Simulation summary

SiO2 of zeolite framework type ATO at a temperature of 325 K and a pressure of 2 bar, feed: 10% CF4 in N2, blowdown to 0.02 bar; VASP (rev-vdW-DF2); gravimetric working capacity 0.398 mmol/g